DFT results

Q: What does r2SCAN shifted to the HSE06 gap give for Ag2HfAs2O6 [C2/m]?
A: The refractive index extrapolated to infinite wavelength is 1.98, the optical dielectric constant is 3.93, the index of refraction at 589 nm is 2.05, the optical birefringence (λ → ∞) is 0.090, the birefringence (λ = 589 nm) is 0.115 and the reciprocal dispersive power is 20.

Q: What does r2SCAN+rVV10 shifted to the HSE06 gap give for Rb3NpPu2S6 [C2/m, no. 12]?
A: The refractive index extrapolated to infinite wavelength is 2.31, the optical dielectric constant is 5.31, the index of refraction at 589 nm is 3.00, the optical birefringence (λ → ∞) is 0.359, the birefringence (λ = 589 nm) is 1.336 and the direct-transition absorption onset at α = 1 × 10⁴ cm⁻¹ is 2.02 eV.

Task: estimate the r2SCAN+rVV10 shifted to the HSE06 gap result for K2SnP2 [Ibam].
Answer: refractive index extrapolated to infinite wavelength 2.41, optical dielectric constant 5.80, index of refraction at 589 nm 2.66, optical birefringence (λ → ∞) 0.301, birefringence (λ = 589 nm) 0.369 and direct-transition absorption onset at α = 1 × 10⁴ cm⁻¹ 2.49 eV

Task: estimate the r2SCAN shifted to the HSE06 gap result for Co5MnSe8 [F-43m].
Answer: refractive index extrapolated to infinite wavelength 3.77, optical dielectric constant 14.2, index of refraction at 589 nm 3.66, direct-transition absorption onset at α = 1 × 10⁴ cm⁻¹ 1.74 eV, computed absorption threshold measured from the band-gap energy 0.66 eV and direct-transition absorption onset at α = 10 × 10⁴ cm⁻¹ 1.83 eV

Q: What does r2SCAN shifted to the HSE06 gap give for Rb2BaH4 [I-42d, no. 122]?
A: The refractive index extrapolated to infinite wavelength is 1.77, the optical dielectric constant is 3.15, the index of refraction at 589 nm is 1.83, the optical birefringence (λ → ∞) is 0.019, the birefringence (λ = 589 nm) is 0.026 and the reciprocal dispersive power is 18.

Task: estimate the r2SCAN shifted to the HSE06 gap result for LiTlNpF6 [P-31c].
Answer: refractive index extrapolated to infinite wavelength 1.54, optical dielectric constant 2.36, index of refraction at 589 nm 1.55, optical birefringence (λ → ∞) 0.015, birefringence (λ = 589 nm) 0.015 and reciprocal dispersive power 58

Task: estimate the r2SCAN shifted to the HSE06 gap result for Ba2TiVS6 [P-3m1, no. 164].
Answer: refractive index extrapolated to infinite wavelength 3.26, optical dielectric constant 10.6, index of refraction at 589 nm 2.70, optical birefringence (λ → ∞) 0.507, birefringence (λ = 589 nm) 0.282 and direct-transition absorption onset at α = 1 × 10⁴ cm⁻¹ 1.16 eV

Task: estimate the r2SCAN shifted to the HSE06 gap result for Fr2Al2As2O7 [Imm2, no. 44].
Answer: refractive index extrapolated to infinite wavelength 1.72, optical dielectric constant 2.96, index of refraction at 589 nm 1.75, optical birefringence (λ → ∞) 0.044, birefringence (λ = 589 nm) 0.049 and reciprocal dispersive power 39

Task: estimate the r2SCAN shifted to the HSE06 gap result for RbClO2 [Cmcm, no. 63].
Answer: refractive index extrapolated to infinite wavelength 1.61, optical dielectric constant 2.60, index of refraction at 589 nm 1.63, optical birefringence (λ → ∞) 0.278, birefringence (λ = 589 nm) 0.293 and reciprocal dispersive power 51

Task: estimate the r2SCAN+U shifted to the HSE06 gap result for Li3In3CrCl8 [C2/m, no. 12].
Answer: refractive index extrapolated to infinite wavelength 2.00, optical dielectric constant 4.01, index of refraction at 589 nm 2.11, optical birefringence (λ → ∞) 0.035, birefringence (λ = 589 nm) 0.031 and direct-transition absorption onset at α = 1 × 10⁴ cm⁻¹ 2.33 eV

Q: What does r2SCAN+rVV10 shifted to the HSE06 gap give for Sr2OIBr [C2/m]?
A: The refractive index extrapolated to infinite wavelength is 1.79, the optical dielectric constant is 3.21, the index of refraction at 589 nm is 1.83, the optical birefringence (λ → ∞) is 0.018, the birefringence (λ = 589 nm) is 0.020 and the reciprocal dispersive power is 31.

Q: What does r2SCAN shifted to the HSE06 gap give for Mg3PuZr2N6 [C2/m, no. 12]?
A: The refractive index extrapolated to infinite wavelength is 2.85, the optical dielectric constant is 8.11, the index of refraction at 589 nm is 3.30, the optical birefringence (λ → ∞) is 0.520, the birefringence (λ = 589 nm) is 0.925 and the direct-transition absorption onset at α = 1 × 10⁴ cm⁻¹ is 1.81 eV.

Q: What does r2SCAN+rVV10 shifted to the HSE06 gap give for HgSiPH [P3m1, no. 156]?
A: The refractive index extrapolated to infinite wavelength is 2.87, the optical dielectric constant is 8.25, the index of refraction at 589 nm is 3.96, the optical birefringence (λ → ∞) is 0.518, the birefringence (λ = 589 nm) is 1.549 and the direct-transition absorption onset at α = 1 × 10⁴ cm⁻¹ is 2.02 eV.

Q: What does r2SCAN+rVV10 shifted to the HSE06 gap give for C18H12N2S2 [C2, no. 5]?
A: The refractive index extrapolated to infinite wavelength is 1.90, the optical dielectric constant is 3.59, the index of refraction at 589 nm is 1.97, the optical birefringence (λ → ∞) is 0.162, the birefringence (λ = 589 nm) is 0.166 and the reciprocal dispersive power is 16.

Task: estimate the r2SCAN shifted to the HSE06 gap result for Bi3TaO7 [P-1].
Answer: refractive index extrapolated to infinite wavelength 2.34, optical dielectric constant 5.47, index of refraction at 589 nm 2.43, optical birefringence (λ → ∞) 0.025, birefringence (λ = 589 nm) 0.034 and reciprocal dispersive power 19

Q: What does r2SCAN+rVV10 shifted to the HSE06 gap give for K2BaSn2S4 [C2/m]?
A: The refractive index extrapolated to infinite wavelength is 2.60, the optical dielectric constant is 6.74, the index of refraction at 589 nm is 3.36, the optical birefringence (λ → ∞) is 0.556, the birefringence (λ = 589 nm) is 2.491 and the direct-transition absorption onset at α = 1 × 10⁴ cm⁻¹ is 1.44 eV.